First-principles data

* W4Te11SeO48 [P-1]: r2SCANh magnetic moment 0.0 μB per atom
* CaSiTe3 [R-3, No. 148]: r2SCAN+rVV10 magnetic moment 0.0 μB per atom